First-principles data

formula & symmetry & system & observed & method & remark & mean electron effective mass [m_e] \\
\hline
ordered W$_{0.5}$Mo$_{0.5}$Te$_2$ & - & free-standing 2D crystal & - & optB88-vdW & - & 0.44 \\
ordered WS$_{0.5}$Se$_{1.5}$ & - & free-standing 2D crystal & - & GFN1-xTB (tight binding) & - & 0.46 \\
HgZn2S3 & P63mc & - & - & DFT (PBE) & - & 0.10 \\
KH$_2$N & P4$_2$/ncm & - & - & optB88-vdW & - & 0.40 \\
Al$_3$P$_2$As & P3m1 & - & - & DFT (PBE) & - & 0.32 \\
cubic perovskite SnTiO$_3$ & - & - & - & WC & doubtful & 0.64 \\
double perovskite Na$_2$LiAlH$_6$ & - & - & - & DFT (PBEsol) & doubtful & 0.54 \\
Pb3SSeTe & P3m1 & - & - & DFT (PBEsol) & - & 0.12 \\
CdZnSi$_2$O$_6$ & R3 & - & - & DFT (PBE) & - & 0.31 \\
LiAgCl$_2$ & I4$_1$/amd & - & - & DFT-LDA & - & 0.37 \\
YScGaN$_3$ & P3m1 & - & - & DFT (PBE) & - & 0.35 \\
CSiO$_4$ & F$\bar{4}$3m & - & - & DFT (PBEsol) & - & 0.64 \\
Ga$_2$AlN$_3$ & P6$_3$mc & - & - & optB88-vdW & - & 0.20 \\
ZrGeSi$_2$O$_8$ & R3m & - & - & DFT (PBE) & - & 0.65 \\
Ga$_2$AlPAs$_2$ & I$\bar{4}$m2 & - & - & WC & - & 0.08 \\
wurtzite SnC & P63mc & - & - & PW91 & - & 0.08 \\
W3MoS8 & Imm2 & +2% uniaxial strain along [100], other dimensions held & - & PBE+D3(BJ) & doubtful & 0.61 \\
Ge$_3$TiO$_8$ & P2/m & - & - & DFT (PBEsol) & - & 0.44 \\
ZrGeO4 & Cmmm & - & - & DFT (PBE) & - & 0.39 \\
moissanite-6H (silicon carbide) & - & biaxially strained by +4.5% in the (0001) plane & unstrained SiC (6H, P63mc): electron mass = 0.61 m_e & WC & - & 0.39 \\
ordered WS$_{1.25}$Se$_{0.75}$ & Pm & under biaxial strain of +3% in the (001) plane, other dimensions fixed & - & DFT-LDA & - & 0.42 \\
ordered GeS$_{0.5}$Se$_{0.5}$ & Amm2 & - & - & rVV10 & - & 0.26 \\
HfZrN$_2$O & Cm & under biaxial strain of +4.5% in the (010) plane, other dimensions fixed & - & r2SCAN meta-GGA & - & 2.15 \\
Cu$_2$AlGaO$_4$ & Imm2 & - & - & r2SCAN meta-GGA & - & 0.57 \\
SrAl$_2$ZrO$_6$ & P4/mmm & - & - & revTPSS & - & 0.58 \\
β-CdH$_2$O$_2$ & - & [11$\bar{2}$0] axis strained uniaxially by +4.5% & - & r2SCAN+rVV10 & - & 0.33 \\
LiLaTi$_2$O$_6$ & I$\bar{4}$2m & - & - & r2SCAN meta-GGA & doubtful & 0.77 \\
AlB$_2$N$_3$ & C2/m & - & - & rev-vdW-DF2 & doubtful & 0.67 \\
YNbO$_4$ (yttrium niobate) & P2$_1$ & - & - & DFT (PBE) & - & 1.98 \\
Na$_4$SnS$_4$ (sodium tetrathiostannate) & P$\bar{4}$2$_1$c & uniaxial ε_[110] = +2%, ε$_⊥$ = 0 & - & DFT (PBE) & - & 0.32 \\
hexagonal InGaO3 & P63/mmc & at 3 GPa & - & DFT (PBE) & - & 0.19 \\
W3MoS2Se6 & P3m1 & - & - & GFN1-xTB (tight binding) & - & 0.81 \\